## K2Li2TiS4 (P42/mcm)
HSE06 results
computed Eg^dir: 3.25 eV
computed fundamental gap including spin–orbit effects: 3.25 eV

## antiperovskite Yb₃SnO
r²SCAN results
5d orbital population per Yb atom (occupied states): 1.5
mean energy of the filled ytterbium 5d states measured from the Fermi level: -3.46 eV
4f orbital population per Yb atom (occupied states): 13.8
mean energy of the filled ytterbium 4f states measured from the Fermi level: -0.27 eV
5s orbital population per Sn atom (occupied states): 1.1
mean energy of the filled tin 5s states measured from the Fermi level: -7.73 eV

## C₁₀H₂₄N₂O₂ (No. 4)
r2SCAN+rVV10 results
distance to the convex hull: 105 meV/atom
cohesive energy: 4.17 eV atom⁻¹
volumetric mass density: 1.21 g/cm3

## Na4Pt3O8 (R-3m)
r²SCAN results
E(VB) − E(VB−1): 0.38 eV

## YZrBi (No. 139)
r2SCAN+rVV10 results
density of states at the Fermi level with spin-orbit coupling: 0.81 per eV per atom

## K₂B₄O₅(OH)₄·H₂O (No. 2)
r²SCAN results
C44: 15.2 GPa
C55: 12.1 GPa
C66: 13.6 GPa
C14: -1.6 GPa
C15: -4.3 GPa
C16: 1.0 GPa

## Ba2CaPt4Sb3 (P-4m2)
r2SCAN+rVV10 results
Re εr at 633 nm wavelength: 1.2
absorptive part ε2 of the complex permittivity for 633 nm light: 13

## C9H17NO3 (P21)
r2SCAN+rVV10 shifted to the HSE06 gap results
n (λ = 589 nm, E at 7° to c): 1.57
b-axis refractive index at 589 nm: 1.58
refractive index at 589 nm nearly normal to the bc plane: 1.61

## MnCrO₃ (No. 2)
r2SCAN+U results
electric field gradient Vzz at Mn: -2.50 ×10²¹ V/m²
EFG asymmetry (Mn): 0.49
Mn NQCC (absolute value): 19.9 MHz
highest zero-field quadrupole resonance frequency of the Mn nuclei: 5.73 MHz
electric field gradient Vzz at Cr: -0.97 ×10²¹ V/m²
EFG asymmetry (Cr): 0.82

## CsTlPaCl6 (P-31c)
r2SCAN+rVV10 results
Pa–Cl nearest-neighbor distance: 2.65 Å
Tl–Cl nearest-neighbor distance: 3.20 Å
Cs–Cl nearest-neighbor distance: 3.51 Å

## C₆H₈Li₂O₁₀S₂ (No. 2)
r2SCAN+rVV10 results
H–O nearest-neighbor distance: 0.97 Å
H–C nearest-neighbor distance: 1.08 Å
C–O nearest-neighbor distance: 1.34 Å
shortest C–C bond length: 1.38 Å
O–S nearest-neighbor distance: 1.46 Å
Li–O nearest-neighbor distance: 1.89 Å

## Li3Fe(BO3)2 (P-1)
r2SCAN+U shifted to the HSE06 gap results
long-wavelength refractive index: 1.70
high-frequency dielectric constant: 2.90
real part of the complex refractive index at 589 nm: 1.73
birefringence Δn at long wavelengths: 0.129
birefringence Δn at 589 nm: 0.146
Abbe number: 29